DFT results

compound; space group; case; method; remark; result
reactant complex of the gas-phase abstraction Ir(EtCp)(CO)2 + Cl → Ir(cyclo[C(CH2CH2)CHCHCHCH])(CO)2 + HCl; -; doublet spin state; ωB97X-D3(BJ); -; "entropy minus the summed entropies of the isolated reactants, all at 1 bar and 298 K -120.1 J/(mol K); bond length d_Ir–Cl of the additional bond between the two reacting species 2.67 Å; Mayer bond index of the additional Ir–Cl bond joining the two reactants 0.57; Hirshfeld charge of the first reactant fragment 0.40 e; total spin population on the atoms of the first reactant 0.68"
zinc blende ZnSe; F-43m; interstitial hydrogen (H_{i}), charge +1, atom: Zn with 3 Se at 2.37 Å, 2.1 Å from the defect; r2SCAN ΔSCF; such values missed their lab check, which had only other elements; "Zn 2p core-level shift relative to the perfect crystal 0.96 eV; initial-state component of the zinc 2p XPS chemical shift, referenced to the defect-free host 1.02 eV; screening contribution to the Zn 2p binding-energy shift with respect to the pristine crystal -0.06 eV"
Zr(CH3O)(MeCp)2(CH2) adsorbed on Si-terminated ZrSi2(021) (axes c < a < b); -; -; RPBE//rev-vdW-DF2; the same calculation in rev-vdW-DF2 missed its lab check; formation energy ΔEf with respect to solid zirconium and gaseous CH4, H2O and H2 13.54 eV
bond cleavage in Si2H6* to yield SiH3SiH2* and H* on Mo(110) with an acetylacetonate adlayer of 2.3 ligands nm⁻²; -; 1.75 nm² cell, acac: acetylacetonate; harmonic transition-state theory on r2SCAN+rVV10//rev-vdW-DF2; "the same calculation in rev-vdW-DF2 missed its lab check on clean surfaces' barriers; the layer has a lower arrangement that the search missed; further bonds break past the saddle"; common logarithm of the reaction probability per surface collision from the gas phase at 300 °C, layer blocking not included 0.0
monolayer WS2 under 3% of biaxial tension; -; -; HSE06+D3(BJ)//r2SCAN+rVV10; a thin slab's edges, which may be those of its other face; "valence band maximum relative to the vacuum level -5.95 eV; conduction band minimum relative to the vacuum level -4.36 eV"
ruthenium monosilicide; Pm-3m; Ar at a vacancy trap on the Si sublattice; RPBE on rescaled r2SCAN geometries; "not checked against measurements; the small cell strains the interstitial, raising its energy"; "common logarithm of the vacancy content per matrix atom that puts half of the Ar in Ar–vacancy complexes at 100 °C -78.7; common logarithm of the vacancy content per matrix atom that puts half of the Ar in Ar–vacancy complexes at 400 °C -43.1; common logarithm of the vacancy content per matrix atom that puts half of the Ar in Ar–vacancy complexes at 800 °C -26.7"
boron nitride; -; B knock-on, h-BN structure, bonded to 3 N, 192-atom cell, 0 K, r2SCAN+rVV10 lattice parameters, PKA direction [0.37 -1 0.63 0.62] in four-index notation, 58° off-bond, 0.6 Å impact parameter on the N atom 4.1 Å ahead, individual trajectory, recoil energy 39.1 eV; RPBE on r2SCAN geometries; not checked against measurements; maximum potential energy along the trajectory relative to the perfect crystal 29.72 eV
amorphous In-Ga mixed oxide with a molar In-to-Ga ratio of 2:1; -; "O atom (bonded to 2 In and 2 Ga; 2.84 Å from the defect) at an O vacancy holding two H (charge 0; as two H on metals; the missing O was bonded to 2 In and 2 Ga; nearest metals In at 1.9 Å, Ga at 2.1 Å, In at 2.1 Å, Ga at 2.9 Å and Ga at 3.4 Å)"; LAK on r2SCAN geometries; "such values missed their lab check; a learned potential made the glass; includes a lasting rearrangement of the glass"; NQCC C_Q for ¹⁷O 1.78 MHz
C-type yttrium oxide; -; pair made of an oxygen monovacancy and interstitial hydrogen (V_{O}–H_{i}), charge -1, C1 symmetry, local vibrational mode: the 2nd highest of 3; RPBE at r2SCAN's lattice; -; vibrational frequency in the harmonic approximation 1097 cm⁻¹
bond scission in adsorbed SiH2SiH2 to give 2 SiH2* on the Co/Si-terminated surface of CoSi2(110); -; -; optB88-vdW//rev-vdW-DF2; not checked against measurements; surface reaction energy ΔE, each adsorbate in its own cell 0.50 eV
β-Si3N4(0001) (NH2: 6.0/nm², NH: 6.0/nm²); -; "reaction N-SiH2Me* + NH3 → N-SiHMe(NH2)* + H2 (co-reactant's ligand exchange; following N-H* + SiH3Me → N-SiH2Me* + H2; the grafted Si is bonded to one NH of the surface), lateral cell size 1.50 nm²"; HSE06-D3(BJ)//r2SCAN+rVV10 with a ωB97M-V cluster correction; not checked against measurements; "pre-reaction adsorption energy (negative = energetically favorable) -0.29 eV; net energy change from isolated reactants to isolated products -0.43 eV; ΔE_rxn from separated reactants to products still adsorbed on the surface -0.50 eV; desorption energy E_des of the gaseous product 0.06 eV"
3C-SiC; F-43m; interstitial C, net spin 1 μB at charge +1 and 2 μB at charge 0; HSE06; "the spin is unsure; such energies were too low in their lab check"; "vertical photoionization energy for electron emission from charge state 0 1.02 eV; vertical optical emission energy, defect to valence band, charge 0 before capture 1.20 eV"